First-principles data

At the ωB97M-V//ωB97X-D3(BJ) level, the gas-phase dissociation Si(NEtMe)(OMe)2⁺ → Si(OMe)2⁺ + NEtMe (remark: not checked against measurements) shows a dissociation energy (T = 0 K) of 4.89 eV.

At the r2SCAN on HSE06 geometries level, Mg on Hf's site next to a vacancy of O in monoclinic HfO2 (P21/c) (charge +1, spin 1/2, on the O site with 3 Hf at a mean 2.08 Å, about C1 symmetry, nucleus: Hf with 7 O at 2.04 to 2.28 Å, 2.28 Å from the atom with the most spin) (remark: this charge is never the stable one) shows a net spin within the atom's Voronoi cell of -0.010 electrons.

According to r2SCAN with semicore states, a Ga atom (bonded to 4 O at 1.81 to 1.87 Å) in low-density non-crystalline InGaZnO₄ (mass density 4.75 g/cm³) (undefected host, quenched structure no. 4) (remark: such values missed their lab check; a learned potential made the glass) has a nuclear quadrupole coupling constant C_Q of ⁷¹Ga of -19.7 MHz.

At the r2SCAN+rVV10 level, an F atom (bonded to C; one of 3 alike) of intact adsorbed CF3COOH on Ru(0001), with a quarter layer of O in hcp hollows (2×2) (coverage 0.99 per nm²) shows a bonded F–C distance of 1.34 Å and a vertical distance above the highest heavy atom of the adsorbate-free surface of 4.1 Å.

At the r2SCAN+rVV10 level, a 5-atom Ir cluster on bare β-Si3N4(0001) (lowest flat-lying form) (remark: the surface is metastable, as it has a lower form; the flat form isn't level) shows a smallest Ir-Ir separation within the cluster of 2.38 Å, a shortest distance to a surface N atom of 1.93 Å, a total Bader charge of the cluster of -0.63 e, a cluster-projected net spin moment, Hirshfeld scheme of 1.0 Bohr magnetons and a binding energy of the cluster to the surface, relative to the free cluster in the same frozen geometry (positive if bound) of 20.24 eV.

According to B2GP-PLYP-D3(BJ)//ωB97X-D3(BJ), the gas-phase dissociative ionization e⁻ + SnMe2I2 → SnMe2I⁺ + I + 2 e⁻ (remark: not checked against measurements) has a thermodynamic energy threshold E_thr at 0 K of 9.61 eV.

According to RPBE on r2SCAN+rVV10 geometries, Cr single atom on pristine 2D hexagonal bilayer SiO₂, free-standing (remark: the same calculation in r2SCAN+rVV10 missed its lab check) has an E_sheet + E_free atom − E_sheet+atom at the most stable site of -0.17 eV and a transition-state energy relative to the isolated atom, for passage through the sheet of 1.19 eV.

At the RPBE//rev-vdW-DF2 level, the reaction TaH3Cp2* + H* → TaH2Cp2* + H2* on Si-terminated TaSi2(10-12) (remark: this method puts whole depositions too far uphill) shows a reaction energy with each species adsorbed separately of -0.34 eV.

According to r2SCAN + transition-state theory, O-vacancy defect in an a-In-Ga-O film composition of In:Ga = 1:1 (atomic) (180-atom cell, configuration 8) (remark: a learned potential made the glass; not checked against measurements) has an effective activation energy of defect diffusion, charge state +2, 100 to 400 °C of 1.53 eV and a base-10 logarithm of the diffusivity prefactor D_0 in cm²/s in the +2 charge state, 100–400 °C of -1.1.

According to rev-vdW-DF2, the transfer of HN(CH₃)₂ from adsorbed Ta(HN(CH₃)₂)(NH) onto the N-terminated ε-TaN(10-11) surface to leave adsorbed Ta(NH) (remark: this method puts whole depositions too far uphill) has a reaction energy with each species adsorbed separately of -0.22 eV.

According to r2SCAN on HSE06 geometries, a vacancy of Ga next to a vacancy of P in zinc-blende GaP (F-43m) (charge +1, spin 1/2, about Cs symmetry, nucleus: P with 3 Ga at 2.31 to 2.34 Å, 3.6 Å from the atom with the most spin, mean of 2 alike) (remark: the isotropic part lacks core polarization) has a ³¹P Fermi contact hyperfine constant of 141 MHz and a ³¹P dipolar HFC A_dip (A∥ = A_iso + 2A_dip) of 20.2 MHz.

According to ωB97X-D3(BJ), gaseous InHMeCl⁻ (doublet, anion of: chlorohydrido(methyl)indium) has a distance from the indium centre to a ligand hydrogen atom of 1.787 Å, an indium–carbon distance of 2.209 Å, an indium–chlorine distance of 2.503 Å, a bond angle ∠(C–In–Cl) of 102 °, a bond angle ∠(C–In–H) of 114 ° and a bond angle ∠(Cl–In–H) of 104 °.

According to rev-vdW-DF2, an ordered monolayer of the thiol C6H5F9S (R-SH → RS* + H*, R = 1H,1H,2H,2H-perfluorohexyl, H* on a surface anion) on WO₃(001) (monoclinic, clean surface) (3.69 × 10¹⁴ molecules/cm², 2 per cell) (remark: this kind of calculation missed its lab check; such changes were mostly too negative; protons moved, so the layer isn't quite the equation's product) has a work function shift ΔΦ on coating (vacuum-level step, excluding band bending) of -0.58 eV.

At the rev-vdW-DF2 level, the reaction Mo(CH2CHCH2)Cp(CO)2* + O* → MoCp(CO)2* + CH2CH(CH2)O* on Mo(110) (remark: this method missed its lab check; only an estimate, as no saddle converged) shows an activation energy E_a (reference: reactants adsorbed separately) of 1.39 eV.

At the r2SCAN on r2SCAN+rVV10 geometries level, a free-standing (100) film of 5 cation layers cut from cubic (Fm-3m) ZrO2 (bare, held to its symmetry) (remark: not checked against measurements) shows an energy of the parent bulk crystal relative to the bulk monoclinic (P21/c) phase of 167.6 meV per cation.

According to transition-state theory on RPBE, one adsorbed aluminum atom at a step with a triangular microfacet (B type) on the (0001) surface of cobalt (remark: the same calculation in r2SCAN+rVV10 missed its lab check on barriers) has a hop frequency per pathway along the bottom of the step at 25 °C of 1.7e+09 s⁻¹, a hop frequency per pathway along the bottom of the step at 100 °C of 7.7e+09 s⁻¹, a hop frequency per pathway along the bottom of the step at 250 °C of 4.4e+10 s⁻¹ and a hop frequency per pathway along the bottom of the step at 400 °C of 1.1e+11 s⁻¹.

According to HSE, an O vacancy with added NH near the interface of amorphous HfO₂ on amorphous In₃GaZn₂O₈ (within non-crystalline In₃GaZn₂O₈, 0.5 Å from interface no. 1) (remark: one site in one model; the passivant doesn't stay bonded at the defect) has a total spin moment in charge state +4 of 2 Bohr magnetons and a largest Hirshfeld atomic magnetic moment, on N, in charge state +4 of 1.04 Bohr magnetons.

According to HSE06-D3(BJ)//r2SCAN+rVV10, the reaction Ga* + 3 F* + 2 SiCl4(g) → Ga vacancy + GaFCl2(g) + 2 SiFCl3(g) at a top Ga atom (originally bonded to 5 F) on five-coordinate site of GaF₃(01-12) (surface area of 2.01 nm² per cell) (remark: r2SCAN+rVV10 missed its lab check on which materials etch) has a net reaction energy per atom removed of 2.44 eV.

According to ωB97M-V//ωB97X-D3(BJ), dissociative ionization of gaseous HfF₄(NH₃) into HfF₃(NH₃) + F⁺ + 2 e⁻ by electron impact (remark: not checked against measurements) has a thermodynamic energy threshold E_thr at 0 K of 24.50 eV.

According to r²SCAN, a vanadium-on-Al substitution in AlN (aluminium nitride) (defect charge of +2) has a V displacement from the ideal lattice site of 0.03 Å.

At the CCSD(T)//PBE0-D3(BJ) level, the gas-phase reaction GeMe3(OiPr) → GeHMe3 + Me2CO (remark: not checked against measurements) shows a ΔH^‡(298 K), single step of 254.1 kJ mol⁻¹.

At the LDA level, wurtzite Al0.67Sc0.33N with In on 16.7% of the cation sites (stress-free, one quasi-random Al24Sc16In8N48 cell) (remark: not checked against measurements) shows an a-axis length of 3.303 Å and a cell length c of 5.077 Å.

According to r2SCAN+rVV10, CH₂F₂ on clean NiAl(110) (molecularly adsorbed at 1.08 per nm²) has a Bader charge on the adsorbate (net, positive for electron loss) of -0.06 e and a Δφ upon adsorption of -0.40 eV.

According to r2SCAN+rVV10, tricarbonyl(cycloheptatriene)molybdenum adsorbed on a full inhibitor layer of butylphosphonic acid (bound by BuPO3H2 → PC4H10O3* + ½ H2; 5.6 per nm²), less one molecule per cell, on clean (100) surface of TiN (A = 1.78 nm² per cell) (remark: its electronic state is in doubt) has a shortest H···H distance between the molecule and an inhibitor of 2.14 Å, a height of the precursor's Mo relative to the undisturbed layer's topmost non-H atom of 2.5 Å and a net molecular charge in the adsorbed state (Bader partitioning) of -0.08 e.

At the LAK ΔSCF on r2SCAN geometries level, an O atom (neighbours Ga at 1.87 Å (which has 4 O), Ga at 1.95 Å (4 O), Ga at 2.14 Å (5 O), Ga at 2.30 Å (6 O); 3.93 Å from the defect) at an O vacancy holding one H (charge +1; as H on metal; the missing O was bonded to 1 In and 2 Ga; nearest metals Ga at 1.9 Å, In at 2.5 Å, Ga at 2.9 Å, Ga at 2.9 Å and Ga at 3.3 Å) in amorphous In-Ga-Zn oxide (In:Ga:Zn = 1:4:1) (remark: not checked against measurements; a learned potential made the glass; without the cell's charged background, about 0.2 eV higher per unit of positive charge) shows an O 1s core-level binding energy shift relative to the O average in the defect-free film of 0.20 eV.

At the rev-vdW-DF2//r2SCAN+rVV10 level, the reaction [C2H3O2]* + HfCp(NMe2)3 → NMe2* + [C2H3O2]Hf(C5H5)(NMe2)2 (HfCp(NMe2)3 = (cyclopentadienyl)tris(dimethylamido)hafnium) at a full inhibitor layer of acetic acid (bound by AcOH + OH* → C2H3O2* + H2O; 3.4 per nm²) on amorphous SiO₂ with 4.1 OH/nm² (A = 1.45 nm² per cell) (remark: not checked against measurements; an unconfirmed saddle; one patch of a glass that a learned potential made; the slab has a lower form) shows a transition-state energy relative to the separated reactants of 0.34 eV and an energy barrier with respect to the adsorbed state of 1.04 eV.

At the HSE06 on r2SCAN geometries level, an H on metal at interstitial H (charge -1) in In-Ga-Zn oxide (amorphous, 2:1:2 metal atomic ratio) (remark: such values missed their lab check, which had only other elements; a learned potential made the glass; some sites aren't minima in HSE06; some sites include a lasting rearrangement of the glass; most sites probably have a lower form) shows a size of the quadrupole coupling C_Q of ²H (mean over the 3 sites where it's bonded to 2 Zn) of 0.062 MHz.

At the PBE0-D3(BJ)//ωB97X-D3(BJ) level, the gas-phase EI fragmentation RhOI₂ + e⁻ → [RhI₂]⁺ (rearrangement ion) + O + 2e⁻ (remark: not checked against measurements) shows a thermodynamic energy threshold E_thr at 0 K of 12.32 eV.

According to rev-vdW-DF2//r2SCAN+rVV10, the reaction C(CH3)3* → H* + CH2C(CH3)2(g) (β-hydride elimination; the group's β H atom goes to a surface Si atom that is two bonds from its site) at the two atoms of one dimer (Si-C(CH3)3 and Si-H) on otherwise uncovered silicon (001) surface with 2×1 periodicity (A = 2.36 nm² per surface cell) (remark: not checked against measurements; a state with two lone dangling bonds may have a lower, spin-polarized form) has a reaction energy to the separated products of 1.85 eV, a pre-desorption reaction energy (to adsorbed products) of 0.78 eV and a desorption energy of the gaseous product of 1.07 eV.

At the DD-PBE0 on HSE06 geometries level, a carbon–silicon divacancy (v_C–v_Si) in beta-carborundum (3C polytype, charge 0, spin 1, about C3v symmetry, nucleus: Si with 4 C at 1.83 to 1.91 Å, 1.83 Å from the atom with the most spin, mean of 3 alike) (remark: the isotropic part lacks core polarization) shows an A_iso(²⁹Si) of 11.3 MHz and a b(²⁹Si) (A∥ = a + 2b) of 0.11 MHz.

According to PBEsol (partly with r2SCAN force constants) + T-matrix and Boltzmann transport, a Co-on-B substitution in cubic BN (boron nitride) (#216) (defect conc. 1E20/cm3, q = -1, 3 unpaired e⁻, excl. free-carrier scattering) (remark: the same calculation in r2SCAN missed its lab check on dopants that give free carriers; leaves out scattering by the defect's spin or reorientation) has an average phonon-defect relaxation rate 1/τ at 3 THz, mass mismatch only of 0.42 ns⁻¹, an average phonon-defect relaxation rate 1/τ at 4 THz, mass mismatch only of 1.6 ns⁻¹, an average phonon-defect relaxation rate 1/τ at 6 THz, mass mismatch only of 16 ns⁻¹, an average phonon-defect relaxation rate 1/τ at 8 THz, mass mismatch only of 170 ns⁻¹, an average phonon-defect relaxation rate 1/τ at 12 THz, mass mismatch only of 130 ns⁻¹ and an average phonon-defect relaxation rate 1/τ at 16 THz, mass mismatch only of 70 ns⁻¹.

According to B3LYP-D4/C-PCM with no outer waters, [Fe(C₄H₄O₆)(H₂O)₃] dissolved in water (octahedral, quintet, ligand bound by 1 alcohol OH and 2 carboxyl O, protonated at alcohol O and coordinated alcohol O; ligand, in any protonation state: L-tartrate) has a min. Fe–O bond length (ligand carboxyl O) of 2.065 Å, a longest bond distance between Fe and a carboxyl O of the ligand of 2.122 Å, a bond length from Fe to the ligand's alcohol OH of 2.191 Å and a bond length R(Fe–OH₂) of 2.168 Å.